First-principles data

- α-cristobalite SiO2(101) surface with 4.9 single silanol groups per nm², band of the symmetric Si-C stretch of CH3 bonded to Si (mixed with the symmetric Si-O stretch of O bonded to two Si; one mode per cell) at the reacting site before the step O-SiMe3* + Sn(NMe2)4 → O-Sn(NMe2)3* + SiMe3(NMe2) (earlier: SiMe3(NMe2) binds at O-H and loses NMe2 as HNMe2), 1.6 nm² cell: r2SCAN+rVV10 average bond length for the stretching mode 1.860 Å, bond-parallel Cartesian force constant k∥ between the two bonded atoms 15.3 eV/Å²